Computed values

* WO2(C3H4O3)(OH)(H2O)⁻ (aq), distorted octahedral, singlet, ligand bound by 1 alcohol O and 1 carboxyl O; ligand, in any protonation state: L-lactate: ωB97M-V/SMD//B3LYP-D4 with no outer waters orbital energy of the HOMO -9.836 eV, LUMO eigenvalue (state may have diffuse character) 0.861 eV, implicit-solvent free energy of solvation -323.3 kJ mol⁻¹, dipole moment relative to the centre of mass 8.86 D
* [Zn(C3H4N2)2(OH)(H2O)2]+ in water, trigonal bipyramidal, singlet, ligand bound by 2 ring N, protonated at ring N ×2; ligand, in any protonation state: pyrazole: ωB97M-V/SMD//B3LYP-D4 with no outer waters orbital energy of the HOMO -9.872 eV, LUMO eigenvalue (state may have diffuse character) 0.518 eV, implicit-solvent free energy of solvation -288.6 kJ mol⁻¹, dipole moment relative to the centre of mass 8.05 D